{"compound": "B2 RhFe", "space_group": "No. 221", "method": "r²SCAN", "density of states at the Fermi energy [per eV per atom]": 0.86}
{"compound": "CoFeHf4P2", "space_group": "No. 6", "method": "r²SCAN", "density of states at the Fermi energy [per eV per atom]": 0.46}
{"compound": "Zn7Ag2Y3", "space_group": "No. 166", "method": "r²SCAN", "density of states at the Fermi energy [per eV per atom]": 0.53}
{"compound": "AgCu4Ca2Ge3", "space_group": "No. 115", "method": "r²SCAN", "density of states at the Fermi energy [per eV per atom]": 0.36}
{"compound": "Pt6RhHf", "space_group": "No. 123", "method": "r²SCAN", "density of states at the Fermi energy [per eV per atom]": 0.86}
{"compound": "Pd3In2P", "space_group": "Cmcm", "method": "r²SCAN", "density of states at the Fermi energy [per eV per atom]": 0.37}
{"compound": "Y2RuZn", "space_group": "P4/mmm", "method": "r²SCAN", "density of states at the Fermi energy [per eV per atom]": 0.65}
{"compound": "GdBaO3", "space_group": "No. 167", "method": "r²SCAN", "density of states at the Fermi energy [per eV per atom]": 0.28}
{"compound": "Ta2SeS2", "space_group": "No. 11", "method": "r²SCAN", "density of states at the Fermi energy [per eV per atom]": 0.41}
{"compound": "Y3MgPt12", "space_group": "P4/mmm", "method": "r²SCAN", "density of states at the Fermi energy [per eV per atom]": 0.77}
{"compound": "Ba2PdTaO6", "space_group": "Fm-3m", "method": "r²SCAN", "density of states at the Fermi energy [per eV per atom]": 0.13}
{"compound": "Au4Cu2Sr3", "space_group": "No. 12", "method": "r²SCAN", "density of states at the Fermi energy [per eV per atom]": 0.34}